DFT results

Crystal  System  Theory  Remark  Result
free pair of neutral rhodium and tungsten atoms  lowest electronic state found, relative to the separate atoms  scalar-relativistic MP2  not checked against measurements; lacks spin-orbit coupling, which matters here  interatomic potential at 1.1 Å 132.6 eV; interatomic potential at 1.2 Å 77.95 eV; interatomic potential at 1.3 Å 44.12 eV; interatomic potential at 1.4 Å 23.29 eV
oxygen interstitial close to the amorphous Al₂O₃/amorphous InGaZnO₄ interface  2.3 Å into the amorphous InGaZnO4 from interface 1, bonded to 2 O at charge +2, bonded to 2 Ga + 1 Zn at charge -2  DFT-r2SCAN  one site in one model; one charge is only metastable; the glass itself may hold the carrier; the defect moves or rebonds away from this site; the same calculation in HSE06 missed its lab check  trap energy E_T − E_V for the +1/0 transition, with respect to the a-InGaZnO₄ valence band -0.07 eV
hydroxylated α-Al2O3(0001), with 15.3 bridging OH per nm²  B atom (in BCl; bonded to Cl, and to 2 O of the surface) of the adsorbed product of the step O-H* + O-BCl2* → (O)2BCl* + HCl (earlier: BCl3 binds at O-H and loses Cl as HCl), coverage 0.73 per nm²  HSE06 ΔSCF on r²SCAN+rVV10 geometries  its lab check passed, but had no case like this; the product may have lower forms  B 1s binding energy (referenced to the vacuum level of the adsorbate-free surface, calibrated to one measured line) 196.66 eV
Zr-O bond breaking by H₂O₂(aq), without O-O scission, in ZrO₂ modeled as a Zr(OH)₃-OZr(OH)₃ cluster  3 further explicit waters, etchant at 1 mol/L, a path on which the metal first binds the new group  LC-ωPBE-D3(BJ)/SMD//B3LYP-D4  this method missed its lab check; includes the metal's uptake of water; the metal may hold too few waters; forms with a further bridge, which can be much lower, were left out  Gibbs free energy of association of the separated reactants into the reactant complex at 25 °C -40.8 kJ mol⁻¹; relative Gibbs energy of TS1 (Zr-O formation, 25 °C, separated reactants taken as zero) -27.6 kJ mol⁻¹; ΔG(INT1) at 25 °C relative to separated reactants (scissile bond intact, incoming non-water ligand coordinated to the metal) -49.1 kJ mol⁻¹; TS2 free energy referenced to the free reactants (H-transfer step, T = 25 °C) -49.7 kJ mol⁻¹; G_rel of intermediate 2 after coordination of a new non-water ligand to the metal and before bond cleavage (25 °C, reference: separated reactants) -66.9 kJ mol⁻¹; ΔG(separated reactants → TS3, 25 °C) for Zr–O formation coupled with 3 H transfers -44.3 kJ mol⁻¹